Pd2Te3(10-11) surface (R-3c, rhombohedral), thickness t = 8.6 Å; MGGAC; density of states within about 0.2 eV of the Fermi energy: 0.478 states/eV per atom
NiCu3Sr4Ge2Si2 (Fmm2, orthorhombic); LDA (remark: doubtful: it includes the strain energy of another functional's geometry); formation enthalpy: -0.43 eV atom⁻¹
Au3Ir2Hf3 (P-62m, hexagonal), Cd(Au) center, substitution level 1/9; r²SCAN; ΔE_sub: 0.42 eV
In2Hf4BN (P-3m1, trigonal), Pb(In) center, substitution level 1/8; rev-vdW-DF2; density of states within about 0.4 eV of the Fermi energy: 0.382 states/eV per atom